Calculated properties

| formula | space group | case | theory | remark | result |
|---|---|---|---|---|---|
| OsAl | Pm$\bar{3}$m, cubic | one Br atom captured by the Os monovacancy, 8 Al and 6 Os around Br, counting Os vacancy formation relative to pure Os, Br supplied by HBr with loss of H$_2$ | RPBE on rescaled r²SCAN geometries | not checked against measurements | energy of solution ΔE$_{sol}$ (ZPE not included) 4.26 eV; solution energy including r2SCAN zero-point energy 4.26 eV |
| dinickel silicide | Pnma, orthorhombic | interstitial Rh atom | RPBE on r²SCAN geometries | not checked against measurements; it pushes an atom of Ni off its site | heat of solution of Rh from bulk rhodium 2.29 eV |
| TiB2 | P6/mmm | interstitial Cd | RPBE on r²SCAN geometries | not checked against measurements; may not be converged with the cell's size; it pushes an atom of B off its site | heat of solution of Cd from bulk cadmium 12.84 eV |
| Ti2AlN | P63/mmc | Y on Ti's site | optB86b-vdW on r²SCAN geometries | not checked against measurements | solution energy of Y relative to bulk Y and bulk Ti 1.57 eV |